crystal  case  functional  remark  log10 of the backward rate constant (s⁻¹) at 250 °C  decadic logarithm of the reaction probability per incident molecule at 250 °C
bare amorphous HfO2  reaction HfCp(NMe2)3 → Hf(C5H5)(NMe2)2* + NMe2* (HfCp(NMe2)3 = (cyclopentadienyl)tris(dimethylamido)hafnium), 1.19 nm² cell, gas at 10 Pa  transition-state theory on r²SCAN+rVV10  this method missed its lab check on sticking probabilities; one patch of a glass that a learned potential made  -0.2  0.0